Calculated properties

Calculations on rhombohedral WMoS3Se (space group #160) (under biaxial strain of +1.5% in the (0001) plane) with GFN1-xTB (tight binding) yield an average electron effective mass of 0.74 mₑ. With PBE, we obtain for cubic MgTaO3 (space group #221) an average DOS within approximately ±0.2 eV of the Fermi level of 0.313 states/eV per atom, an arithmetic mean of the Voigt and Reuss shear moduli of 39.94 GPa, a VRH Young's modulus of 112.2 GPa, an elastic stiffness c11 of 382.4 GPa, an elastic stiffness c12 of 101.2 GPa and an elastic stiffness c44 of 10.81 GPa.